the reaction Ru(PF3)2* → Ru(PF3)* + PF3* on Ru/Si-terminated CsCl-type RuSi(110) precovered with 6.2 P per nm², 0.97 nm² cell by rev-vdW-DF2 (remark: this method puts whole depositions too far uphill; the surface itself rearranges; the layer rearranges into a higher form than its reference, and a lower one may exist) -> reaction energy with each species adsorbed separately 0.19 eV
α-Ga2O3 (space group R-3c), Li on Ga's site, with the pure elements as reservoirs by r2SCAN with HSE06 band edges (remark: not checked against measurements) -> midgap formation energy 2.52 eV, most stable charge state with the Fermi level at midgap -2 e